Computed values

Task: estimate the PBEsol on HSE06 geometries result for C_O–Al_Zr in monoclinic zirconium(IV) oxide (charge 0, spin 1/2, on the O site with 3 Zr at a mean 2.09 Å, about C1 symmetry, nucleus: Zr with 7 O at 2.06 to 2.29 Å and 1 C at 2.78 Å, 2.78 Å from the atom with the most spin) (remark: this charge is never the stable one).
Answer: quadrupole interaction constant eQV_zz/h for zirconium-91 -27.2 MHz and local spin population from Voronoi analysis 0.057 electrons